Simulation summary

compound, symmetry, case, theory, remark, ⁷³Ge Fermi contact hyperfine interaction [MHz], anisotropic ⁷³Ge hyperfine coupling constant b (A∥ = a + 2b) [MHz]
diamond-cubic Ge, Fd-3m, "Al on Ge's site next to N on Ge's site, at the measured lattice, charge -1, spin 1/2, about Cs symmetry, nucleus: Ge with 4 Ge at 2.45 Å, 6.2 Å from the atom with the most spin, mean of 2 alike", DD-PBE0 on HSE06 geometries, this charge is never the stable one; the isotropic part lacks core polarization, -10.1, -1.03
rutile GeO2, P42/mnm, "Y on Ge's site, charge +1, spin 1, about C2v symmetry, nucleus: Ge with 6 O at 1.79 to 1.94 Å, 1.94 Å from the atom with the most spin, mean of 2 alike", DD-PBE0 on HSE06 geometries, the isotropic part lacks core polarization, 3.71, 0.11